DFT results

Compound & Symmetry & Functional & Result \\
\hline
BaCdS2 & Pnma & GGA-PBE & density 4.69 g/cm³; signed distance to the hull of all other phases (positive above) 20 meV per atom; atomisation energy per atom 3.57 eV/atom \\
barium diiodide & P4/nmm & vdW-DF-cx & magnetization M 0.00 Bohr magnetons per atom \\
Ag2CsI2Cl & P4/mmm & DD-r2SCANH with spin-orbit coupling & calculated energy gap 3.46 eV \\
Al4Cu3Os & Im-3m & GGA-PBE & density 7.56 g/cm³; signed distance to the hull of all other phases (positive above) 84 meV per atom; atomisation energy per atom 4.34 eV/atom; density of states at the Fermi energy 0.36 per eV per atom \\